Calculated properties

Within DFT-r2SCAN, interstitial Ag in Mg2SnSe4 in P2/m is found to have a change of the cell's net moment with one Ag atom added of 0.00 μB.

Ag in an interstitial position (Ag_{i}) in Ba3In2N4 in C2/c was studied in DFT-r2SCAN, where its change of the cell's net moment with one Ag atom added equals 0.00 μB.

Within r2SCAN+rVV10, Ag in an interstitial position (Ag_{i}) in GeMg14Te16 in I-42m is found to have a change of the cell's net moment with one Ag atom added of 1 μB.

Within r2SCAN+rVV10, interstitial Ag in MgSnSe3 in Fddd is found to have a change of the cell's net moment with one Ag atom added of 0.00 μB.

Ag in an interstitial position (Ag_{i}) in Mg16SnTe18 in P3 was studied in r2SCAN+rVV10, where its change of the cell's net moment with one Ag atom added equals 0.00 μB.